First-principles data

## Pt3NbTi (I4mm)
DFT (PBEsol) results
net magnetization: 0.00 Bohr magnetons per atom

## VNi (P4/mmm)
r2SCAN meta-GGA results
net magnetization: 0.00 Bohr magnetons per atom